{"formula": "gaseous WCp(CO)(NO)", "case": "name: carbonyl(cyclopentadienyl)(nitrosyl)tungsten", "xc": "G0W0@ωB97X-D3(BJ)//ωB97X-D3(BJ)", "remark": "not checked against measurements; a ground state's spin is unsure", "EB of occupied level 19 (numbered from the HOMO, degenerate levels grouped) [eV]": 33.7}